Computed values

amorphous SiO₂ surface with 4.1 OH groups per nm², band of the Si-C stretch of C bonded to two C and Si (mixed with the C-C stretch of CH bonded to two C; bend of CH bonded to two C; one mode per cell) at the reacting site after the step O-H* + SiPh(OMe)3 → O-SiPh(OMe)2* + MeOH, 1.5 nm² cell | DFT-PBEsol (remark: such values missed their lab check in r2SCAN+rVV10; one small patch, and a learned potential made the glass; the product may have lower forms) | ν̃_harm: 1122 cm⁻¹